Calculated properties

According to r2SCAN, tetragonal scandium tungsten nitride Sc3WN5 (I-4m2) has an enthalpy of formation of -1.39 eV/atom.
According to r2SCAN, KLaNiN2 (R-3m) has an enthalpy of formation of -0.43 eV/atom.
According to r2SCAN, PdPtZn2 (P4/mmm) has an enthalpy of formation of -0.62 eV/atom.
According to r2SCAN, hexagonal yttrium hafnium nickel silicide YHfNi2Si2 (P-6m2) has an enthalpy of formation of -0.87 eV/atom.